Computed values

Task: estimate the a mean-field microkinetic model on rev-vdW-DF2 (worse than guessing on published processes) result for thermal ALD of Rh on Rh(111) from RhH(PF3)4, then O2, then H2 (doses: 10 Pa for 2 s then 100 Pa for 10 s then 100 Pa for 10 s, with 5 s purges) (remark: this model missed its lab check; unlimited, CVD-like growth from an endless supply of gas, with solid Rh2P favoured; not yet steady).
Answer: net Rh growth per cycle at 100 °C 0.68 atoms/nm²